First-principles data

| compound | symmetry | system | method | remark | phonon frequency (below which 50% of the heat is carried) [THz] | phonon mean free path (below which 50% of the heat is carried) [nm] |
|---|---|---|---|---|---|---|
| 4H-SiC | - | Ca-for-C substitution (Ca_C), 4H, C(h) site, q = +2, Ca off-site after relaxation, no phonon-carrier scattering, n_def = 1e20 cm⁻³, T = 300 K, RTA | r2SCAN + T-matrix and Boltzmann transport | this method missed its lab check on dopants that give free carriers; the defect's scattering is probably a little low; may not be converged in the phonon mesh; rough, as its electronic state depends on the k-points | 2.1 | 2000 |
| AlSb | F-43m, #216 | Mo-for-Al substitution (Mo_Al), defect charge +1, spin moment 2 μB, concentration 1·10²⁰ cm⁻³, RTA solution at T = 300 K, neglecting scattering by free electrons and holes | r2SCAN + T-matrix and Boltzmann transport | this method missed its lab check on dopants that give free carriers; the defect's scattering is probably a little low; leaves out scattering by the defect's spin or reorientation | 1.2 | 260 |
| bixbyite In2O3 | - | Pt-for-In substitution (Pt_In), In(S6) site, +2 charge state, 1 unpaired electron, without free-carrier scattering, defect density 1×10^20 cm^-3, at 300 K, relaxation-time approx. | r2SCAN + T-matrix and Boltzmann transport | this method missed its lab check on dopants that give free carriers; the defect's scattering is probably a little low; leaves out scattering by the defect's spin or reorientation; sensitive to a small gap between the defect's levels | 1.5 | 120 |
| wurtzite InN | P63mc, #186 | vanadium-for-In substitution, defect charge +2, conc. 1E20 cm-3, temp. 300 K, relaxation-time approx., w/o free-carrier scattering | r2SCAN + T-matrix and Boltzmann transport | this method missed its lab check on dopants that give free carriers; the defect's scattering is probably a little low; the change in the bonds probably reaches beyond the atoms calculated | 1.6 | 480 |
| beta-Ga2O3 | C2/m | interstitial Fe, charge +3, 5 unpaired electrons, no free-carrier scattering, 1e20 defects/cm³, 300 K, relaxation-time approximation | HSE06 (partly with r2SCAN force constants) + T-matrix and Boltzmann transport | the same calculation in r2SCAN missed its lab check on dopants that give free carriers; the defect's scattering is probably a little low; leaves out scattering by the defect's spin or reorientation; rough, as a distortion around the defect is nearly unstable | 1.7 | 66 |
| wurtzite AlN | P63mc | interstitial Fe, charge +3, 1 unpaired electron, no free-carrier scattering, 1e20 defects/cm³, 300 K, relaxation-time approximation | HSE06 (partly with r2SCAN force constants) + T-matrix and Boltzmann transport | the same calculation in r2SCAN missed its lab check on dopants that give free carriers; the defect's scattering is probably a little low; leaves out scattering by the defect's spin or reorientation | 3.2 | 580 |
| ZB GaAs | - | Mn interstitial defect (Mn_i), defect charge +2, spin moment 5 μB, concentration 1·10²⁰ cm⁻³, RTA solution at T = 300 K, neglecting scattering by free electrons and holes | r2SCAN + T-matrix and Boltzmann transport | this method missed its lab check on dopants that give free carriers; the defect's scattering is probably a little low; leaves out scattering by the defect's spin or reorientation | 1.5 | 260 |
| wurtzite ZnO | - | Sr-for-Zn substitution (Sr_Zn), neutral defects, 1 × 10²⁰ cm⁻³, 300 K, RTA | PBEsol (partly with r2SCAN force constants) + T-matrix and Boltzmann transport | the same calculation in r2SCAN missed its lab check | 2.4 | 55 |